wurtzite-derived Mg2SbN3
functional: the RPA on formation and cohesion (on PBEsol's orbitals)
cohesive energy by the RPA: 3.78 eV per atom
formation energy by the RPA: -0.46 eV per atom